DFT results

Within DFT (PBEsol), NbSbS (Immm) is found to have a lowest Γ-point phonon frequency excluding acoustic modes (imaginary reported as negative) of -110.8 cm^-1. La2CaAl (P4mm) was studied in DFT (PBEsol), where its ρ equals 4.648 g/cc, its average nearest-neighbour interatomic distance equals 3.313 angstrom, its length of lattice vector a equals 3.636 angstrom, its lattice parameter c equals 9.317 angstrom and its mean bond length between the La site and its 13 nearest neighbours equals 3.654 angstrom. Sc3CoNi2 (P4/mmm) was studied in SevenNet-0 (machine-learned potential), where its arithmetic mean of the Voigt and Reuss shear moduli equals 24.27 GPa, its VRH-averaged elastic modulus E equals 68.16 GPa, its C11 equals 148.3 GPa, its C12 equals 106.0 GPa, its C13 equals 102.4 GPa and its C33 equals 145.4 GPa. Within DFT (PBEsol), triclinic HgGaAlTe2SSe (P1) is found to have a polycrystalline longitudinal sound velocity of 3.235 km/s, an isotropic aggregate VS of 1.826 km/s and a Debye characteristic temperature from elastic data of 200.0 K.